Within transition-state theory on rev-vdW-DF2//r2SCAN+rVV10 (no better than guessing on published processes), the initial uptake of tricarbonyl(trimethylenemethane)ruthenium after the inhibitor acetylacetone (enol) (100 Pa; a layer with a one-molecule gap in each cell wherever it stays) on bare TiN(100) versus amorphous Si3N4 with 4.3 NH2 and 4.3 NH per nm² (precursor at 10 Pa) (remark: this method missed its lab check on sticking probabilities; first steps on ideal surfaces, not a film's selectivity; one patch of a glass that a learned potential made; the limits are for a further step that takes 1 s or no time; the slab has a lower form; this approach missed its lab check on selectivity; uptake on TiN(100) may be too low) is found to have a lower bound of log10 of the TiN(100)-to-Si₃N₄ uptake-rate ratio at 150 °C of -24.9, a lower bound of log10 of the TiN(100)-to-Si₃N₄ uptake-rate ratio at 250 °C of -20.6, a lower bound of log10 of the TiN(100)-to-Si₃N₄ uptake-rate ratio at 350 °C of -17.6, an upper limit of log10 of the uptake rate on TiN(100) over that on Si₃N₄ at 150 °C of -19.8, an upper limit of log10 of the uptake rate on TiN(100) over that on Si₃N₄ at 250 °C of -15.1 and an upper limit of log10 of the uptake rate on TiN(100) over that on Si₃N₄ at 350 °C of -13.0.
A surface Zn atom (bonded to 3 O, and to Cl of the adsorbate; 0.1 Å below the adsorbate-free surface's top heavy atom) beside the adsorbed product of the step MoO2Cl2 → MoO2Cl* + Cl* on ZnO(10-10) (wurtzite, clean surface) (0.75 nm⁻² coverage) was studied in PBEsol ΔSCF on r2SCAN+rVV10 geometries (remark: its lab check passed, but had no case like this; its calibration, in a metal, may not carry over; the product may have lower forms), where its zinc 2p3/2 ionisation energy referred to the adsorbate-free surface's vacuum level after calibration against a single measured line equals 1026.30 eV.
Pca2₁ ZrO₂ with 3.12% Mg on cation sites, compensated by vacancies on 1.56% of O sites (coherent with the (111) plane of the polar phase at 0% biaxial strain, in its own most stable orientation, one SQS supercell (Zr₃₁MgO₆₃)) was studied in HSE06 on r2SCAN+rVV10 geometries (remark: not checked against measurements), where its calculated band gap (counting any defect levels) equals 5.14 eV.
the reaction Mo(PhEt)* + O* → Mo* + cyclo[C(CH2CH3)CHCH(O)CHCHCH]* on Mo(111) (PhEt: ethylbenzene) was studied in RPBE//rev-vdW-DF2 (remark: this method puts whole depositions too far uphill), where its energy of reaction with all species adsorbed separately equals 2.02 eV.
A C atom (bonded to 3 H and C; C-C 1.53 Å) of intact adsorbed AlEt3 on amorphous Al2O3 with 7.2 F per nm² (coverage 0.90 per nm²) was studied in HSE06 ΔSCF on r2SCAN+rVV10 geometries (remark: its lab check passed, but had no case like this; one small patch, and a learned potential made the glass; the surface is metastable, as it has a lower form; partly dissociated, with a bond stretched by over 18%; a bond of the surface opens), where its carbon 1s ionisation energy referred to the adsorbate-free surface's vacuum level after calibration against a single measured line equals 291.01 eV.
the electron-attachment-induced fragmentation of vapor-phase CFClI into CFI⁻ and neutral Cl was studied in CCSD(T)//ωB97X-D3(BJ) (remark: not checked against measurements), where its 0 K thermochemical limit for the reaction equals 1.08 eV.
Within HSE06, interstitial W in h-BN (space group P63/mmc) is found to have a nearest-neighbour W–N distance, charge state +3 of 2.23 angstrom, a nearest-neighbour W–N distance, charge state +2 of 2.23 angstrom, a nearest-neighbour W–N distance, charge state +1 of 2.25 angstrom and a nearest-neighbour W–B distance, charge state 0 of 2.28 angstrom.
an extra Sc atom in amorphous Al2O3 (charge +3, mean over cells) was studied in r2SCAN (remark: a learned potential made the glass), where its Bader charge of Sc at the transition state of migration equals 2.06 e, its net spin moment at the transition state of migration equals 0 Bohr magnetons, its first-neighbor distance of Sc at the saddle point for migration equals 1.94 angstrom and its elastic strain energy of the glass network at the migration transition state equals 7.33 eV.
an isolated pair of neutral He and Co atoms (lowest electronic state found, head-on collision, by centre-of-mass energy) was studied in scalar-relativistic CCSD(T) (remark: not checked against measurements), where its minimum internuclear distance at a collision energy of 3 eV equals 1.247 angstrom, its minimum internuclear distance at a collision energy of 10 eV equals 0.975 angstrom, its minimum internuclear distance at a collision energy of 30 eV equals 0.757 angstrom, its minimum internuclear distance at a collision energy of 100 eV equals 0.530 angstrom, its minimum internuclear distance at a collision energy of 300 eV equals 0.3623 angstrom and its minimum internuclear distance at a collision energy of 1000 eV equals 0.2203 angstrom.
The reaction N-H* + RuO4 → N* and (RuO4·H)* on TiN(111) surface with 1 ML of NH at the lattice positions of the next N layer (slab cell with a surface area of 0.93 nm²) was studied in optB88-vdW//r2SCAN+rVV10 (remark: r2SCAN+rVV10 missed its lab check on barriers; a structure isn't fully relaxed; includes a rearrangement of the surface), where its activation barrier relative to the adsorbed state equals 0.56 eV.
Within HSE06, migration of the H interstitial in monoclinic ZrO₂ (path: the lowest for long-range travel within one plane, charge -1) (remark: not checked against measurements) is found to have a migration energy of 1.53 eV, a migration volume (positive if pressure raises the barrier) of 0.4 Å³, a ∂Em/∂ε_biax in the (001) plane, tensile strain positive of 7 meV/% and a dE_m/dε (uniaxial stress ∥ [100], tensile ε > 0) of 30 meV/%.
the gas-phase dissociation SiCl4(NHMe2) → SiCl3(NHMe2) + Cl was studied in r2SCAN-D4//ωB97X-D3(BJ) (remark: not checked against measurements), where its bond dissociation energy at 0 K equals 4.06 eV.